Calculated properties

When MgZrAu2Ga2 in P-6m2 is calculated with DFT-r2SCAN, the bulk modulus is 106 GPa.

We ran DFT-r2SCAN on BaRhRuO6 in P312 and found that its bulk modulus is 96 GPa.

When InS in R-3m is calculated with r2SCAN+rVV10, the bulk modulus is 32 GPa.

When HfZrRh<sub>6</sub> in P4/mmm is calculated with DFT-r2SCAN, the bulk modulus is 235 GPa.